Simulation summary

| Compound | System | Method | Remark | Shortest bond length Pt-Pt [Å] | Longest bond length Pt-Pt [Å] | Bond length Pt-Cl (to the adsorbate) [Å] |
|---|---|---|---|---|---|---|
| Pt(111) (clean surface) | surface Pt atom (bonded to 9 Pt, and to Cl of the adsorbate; level with the adsorbate-free surface's top heavy atom; one of 4 alike) beside the adsorbed product of the step HfCl4 → HfCl3* + Cl*, 0.94 nm⁻² coverage | r2SCAN+rVV10 | the program warned about the relaxation's electronic state; the product may have lower forms | 2.68 | 3.00 | 2.48 |